We ran r2SCAN+rVV10 on monoclinic (P21/c) HfO2 with Si on 6.25% of the cation sites (clamped to the polar phase's (111) plane at 0% biaxial strain, in its own lowest orientation, one quasi-random Hf30Si2O64 cell) (remark: the monoclinic phase is strongly distorted) and found that its effective CN of Si is 4.8, its average bond distance of Si to its bonded neighbors is 1.745 Å, its effective CN of Hf is 6.1, its average bond distance of Hf to its bonded neighbors is 2.108 Å, its effective CN of O is 2.9 and its average bond distance of O to its bonded neighbors is 2.067 Å.